trigonal Ag3RhCo6 (P3m1); GGA-PBEsol; near-Fermi-level density of states (DOS, window half-width ≈ 0.2 eV): 0.983 states/eV per atom; spin polarization near E_F: -52.11 %; maximum spin magnetic moment on a single atom: 1.798 Bohr magnetons
tetragonal Fe4Ni2GaSn (P-4m2); SevenNet-l3i5 (machine-learned potential) (remark: doubtful: it relaxed to a cell whose proportions differ from the given one's by over 8%; without LO-TO splitting); maximum zone-center phonon frequency (no LO-TO splitting): 252 cm-1
cubic In3S4 (P-43m); GGA-PBEsol; formation enthalpy: -0.46 eV/atom
monoclinic Ba3Al2In4 (C2/m); GGA-PBEsol; average Ba-site bond length (first coordination sphere): 3.676 Å